We ran r2SCAN ΔSCF on r2SCAN+rVV10 geometries on a C atom (bonded to 3 F and C; C-F 1.31 to 1.43 Å, C-C 1.54 Å) of intact adsorbed hexafluoroacetylacetone (enol) on bare monoclinic HfO2(001) (coverage 0.95 per nm²) (remark: not checked against measurements; the surface is metastable, as it has a lower form; at best metastable, as a reacted form is lower; a bond of the surface opens; less sure, as electrons probably drifted into a level that the hole pulls down) and found that its C 1s binding energy shift relative to gas-phase Hhfac (C bonded to 3 F and C, at 1.34, 1.34, 1.34 and 1.52 Å from its heavy neighbors) is -0.94 eV and its final-state (screening) part of the C 1s shift (relative to C bonded to 3 F and C in gaseous Hhfac, 1.34, 1.34, 1.34 and 1.52 Å from its heavy neighbours) is -1.33 eV. We ran r2SCAN on r2SCAN+rVV10 geometries on a surface Zr atom (bonded to 6 O, and to N of the adsorbate; 1.0 Å below the adsorbate-free surface's top heavy atom) beside the adsorbed product of the step O-H* + Ta(NtBu)(NEt2)3 → O-Ta(NtBu)(NEt2)2* + HNEt2 on hydroxyl-covered monoclinic ZrO2(001) with a bridging OH density of 7.5 × 10¹⁴ cm⁻² (adsorbed at a surface density of 0.93 × 10¹⁴ per cm²) (remark: the product may have lower forms) and found that its Q_Bader of Zr (ground state) is 2.64 e and its Bader charge of Zr with the core hole (hole charge included) is 2.65 e. When an In atom (bonded to 5 O at 2.04 to 2.21 Å) in amorphous In-Ga-Zn oxide (In:Ga:Zn = 3:2:1) (defect-free, quenched sample 7) is calculated with HSE06 on r2SCAN geometries (remark: such values missed their lab check, which had only other elements; a learned potential made the glass), the QCC C_Q for In-115 is 139 MHz. When the complex formed by an interstitial H atom and vanadium at the Si position in 4H-SiC (4H polytype, charge -2, spin 1, on the quasi-cubic site of Si, about Cs symmetry, nucleus: V with 1 H at 1.70 Å and 4 C at 2.05 to 2.10 Å, part of the defect and with the most spin) is calculated with DD-PBE0 on HSE06 geometries (remark: transition-metal guests' couplings missed their lab check; the orbital term is left out, and may be large), the isotropic hyperfine constant a_iso of vanadium-51 is -71.2 MHz and the vanadium-51 axial hyperfine parameter b (with A∥ = a + 2b) is 9.79 MHz. When the elementary step Al(CH3)3* → Al(CH3)2* + CH3* on the Al/Sc termination of Al3Sc(111) in the presence of 10.3 preadsorbed Sc atoms/nm² (surface cell area 1.16 nm²) is calculated with r2SCAN+rVV10//rev-vdW-DF2 (remark: this method puts whole depositions too far uphill; the surface itself rearranges; may include the slab's own magnetism; the program warned about an electronic state), the reaction energy for separately adsorbed reactants and products is -0.15 eV. We ran LAK on r2SCAN geometries on a Zn atom (neighbours O at 1.83, 1.86 and 1.97 Å; nearest metal Zn at 2.91 Å; 2.24 Å from the defect) at an O vacancy (charge +2; the missing O was bonded to 1 In and 3 Zn; nearest metals Zn at 2.2 Å, Zn at 2.4 Å, Zn at 2.4 Å, In at 2.6 Å and Zn at 3.1 Å) in non-crystalline In-Zn oxide of metal composition In:Zn = 1:3 (remark: such values missed their lab check; a learned potential made the glass) and found that its ⁶⁷Zn C_Q is 52.3 MHz and its EFG asymmetry parameter η is 0.61. We ran r2SCAN+rVV10 on the band of the O-H stretch of hydrogen-bonded OH bonded to Si (the lower in wavenumber of 2 such; one mode per cell) at the reacting site before the step O-H* + SiMe3(OMe) → O-SiMe2(OMe)* + CH4 on amorphous SiO2 with 4.1 OH/nm² (cell area 1.5 nm²) (remark: one small patch, and a learned potential made the glass) and found that its mean bond distance of the stretching bonds is 0.974 angstrom, its Cartesian harmonic force constant k coupling the two atoms along their bond is 42.7 eV/Å² and its H-bond length d(H···O) is 1.70 angstrom. When the complex formed by an interstitial Ni atom and a substitutional In dopant in diamond cubic Si [Fd-3m] (ground-state structure at each charge state q) is calculated with HSE06, the formation energy change ΔE_form at the VBM for defect charge +1 and a -1.5% hydrostatic change in cell volume is 162 meV, the formation energy change ΔE_form at the VBM for defect charge +1 and a +1.5% hydrostatic change in cell volume is -156 meV, the strain-induced change in formation energy of the defect in charge state +1 with the Fermi level at the valence band maximum, most favourable orientation, (001) biaxial strain of -2% is 174 meV, the strain-induced change in formation energy of the defect in charge state +1 with the Fermi level at the valence band maximum, most favourable orientation, (001) biaxial strain of +2% is -201 meV, the change in defect formation energy at -1% strain under uniaxial stress along [110] for charge state +1, most favorable orientation, Fermi level at the VBM is 6 meV and the change in defect formation energy at +1% strain under uniaxial stress along [110] for charge state +1, most favorable orientation, Fermi level at the VBM is -68 meV.